Calculations on the dissociation step *CH₃C(C)(CH₃)NH₂ → *CH₃C(CH₃)NH₂ + *C on the (111) facet of Rh with r²SCAN+rVV10//rev-vdW-DF2 (remark: the same calculation in rev-vdW-DF2 missed its lab check; the barrier may be too low, as DFT didn't follow the whole path; the slab's lower magnetic state isn't used) yield an activation energy from the adsorbed reactant of 1.19 eV.
Calculations on MoCl₂(ads) → MoCl(ads) + Cl(ads) on Mo(110) at a Cl precoverage of 7.1 nm⁻² (lateral cell area: 1.12 nm²) with r²SCAN+rVV10//rev-vdW-DF2 (remark: the same calculation in rev-vdW-DF2 missed its lab check on clean surfaces' barriers; the layer rearranges into a higher form than its reference, and a lower one may exist; the saddle has no imaginary mode on a rigid slab) yield an activation energy from the adsorbed reactant of 0.53 eV and a reverse Ea relative to isolated adsorbed products of 0.70 eV.
Calculations on the surface reaction Ta(NH₂)I₃(ads) → Ta(HI)(NH)I₂(ads) on N-terminated ε-TaN(101̄1) with rev-vdW-DF2 (remark: this method missed its lab check; the barrier may be far too high, as the path may not begin at the reactant's lowest pose; only an estimate, as no saddle converged) yield an activation energy from the adsorbed reactant of 1.74 eV.
With optB88-vdW//rev-vdW-DF2, we obtain for the reaction Ru(dmbd)(CO)2* → Ru(CO)2* + dmbd* on Ru(10-15) (dmbd: 2,3-dimethylbutadiene) (remark: the same calculation in rev-vdW-DF2 missed its lab check; a bond is so stretched that an adsorbate may be little more than its pieces) an activation energy from the adsorbed reactant of 0.46 eV.
With rev-vdW-DF2, we obtain for the reaction SiH4* → SiH3* + H* on Ir(111) precovered with 7.8 Si per nm² (1.03 nm² cell) (remark: this method missed its lab check on clean surfaces' barriers) an activation energy from the adsorbed reactant of 0.39 eV, a reverse Ea relative to isolated adsorbed products of 1.37 eV and an ETS relative to the gas-phase reactant of 0.17 eV.
With rev-vdW-DF2, we obtain for the reaction AlH2(iPr-amd)* → AlH(iPr-amd)* + H* on Co(0001) (iPr-amd: N,N'-diisopropylacetamidinate) (remark: this method missed its lab check; the top lies below the separated reactants or products) an activation energy from the adsorbed reactant of 0.02 eV and an ETS relative to the gas-phase reactant of -2.12 eV.